Calculated properties

DFT-r2SCAN predicts that a F–Sc defect pair (FO–ScHf) in HfZrO$_4$ (hafnium zirconate) (No. 7) (polar o-phase, (001) planes stacked Hf/Zr/Hf/Zr, q = 0, O site with 2 × d(Hf–O) of 2.04–2.13 Å and 1 × d(Zr–O) of 2.17 Å) (remark: such values missed their lab check, which had only other elements; the frozen core may make Hf's shifts 10 to 20% too large) has an initial-state ΔBE(Hf 4f) vs. defect-free crystal (single atom at r = 3.1 Å from defect center) of 0.17 eV.